DFT results

AuCuPb4Sn4 (C2) by PBE → formation energy 0.00 eV/atom